DFT results

Calculations on BiTaO4 [Pnna] (gap: HSE06, wavelength: 1550, height: 310) with MPB, on r2SCAN with the gap of HSE06 yield a least pitch of two waveguides at 1550 nm of 1972 nm. With MPB, on r2SCAN+rVV10 with the gap of HSE06, we obtain for Ca2W3O8 [Cm] (gap: HSE06, wavelength: 1550, height: 310) a least pitch of two waveguides at 1550 nm of 1416 nm. Calculations on HgGa4P4Se [Cm] with MPB, on r2SCAN with the gap of HSE06 yield a least pitch of two waveguides at 1550 nm of 1169 nm. Calculations on Al4Te3S [P63mc] with MPB, on r2SCAN+rVV10 with the gap of HSE06 yield a least pitch of two waveguides at 1550 nm of 1384 nm. With MPB, on r2SCAN with the gap of HSE06, we obtain for Mg2ZnN2 [I4/mmm] a least pitch of two waveguides at 1550 nm of 2249 nm. Calculations on MgIn2S4 [Fd-3m] with MPB, on r2SCAN+rVV10 with the gap of HSE06 yield a least pitch of two waveguides at 1550 nm of 1770 nm. With MPB, on r2SCAN+U with the gap of HSE06, we obtain for clinopyroxene MgGeO3 [C2/c] (gap: HSE06, wavelength: 1550, height: 310) a least pitch of two waveguides at 1550 nm of 3618 nm. Calculations on Sr2BiTaO6 [C2/m] (gap: HSE06, wavelength: 1550, height: 310) with MPB, on r2SCAN with the gap of HSE06 yield a least pitch of two waveguides at 1550 nm of 2067 nm. Calculations on MgInGaS4 [I-4] with MPB, on r2SCAN+rVV10 with the gap of HSE06 yield a least pitch of two waveguides at 1550 nm of 1933 nm. Calculations on GaAl3P4 [P-43m] with MPB, on r2SCAN with the gap of HSE06 yield a least pitch of two waveguides at 1550 nm of 1364 nm.